First-principles data

formula  symmetry  functional  result
MnRh₁₄Pt  P4/mmm, tetragonal  r²SCAN  nearest neighbours (Rh–Rh) 2.68 Å; nearest neighbours (Mn–Rh) 2.69 Å; nearest neighbours (Rh–Pt) 2.69 Å
La₃Si₂  P4/mbm, tetragonal  r²SCAN  nearest neighbours (Si–Si) 2.44 Å; nearest neighbours (La–Si) 3.23 Å
Cs₂Pd(SeO₃)₂  C2/m, monoclinic  r²SCAN  nearest neighbours (Se–O) 1.66 Å; nearest neighbours (Pd–O) 2.02 Å; nearest neighbours (Cs–O) 2.92 Å
Y3Ru4Ge13  Pm-3n  r²SCAN  nearest neighbours (Ru–Ge) 2.47 Å; nearest neighbours (Ge–Ge) 2.63 Å; nearest neighbours (Y–Ru) 3.18 Å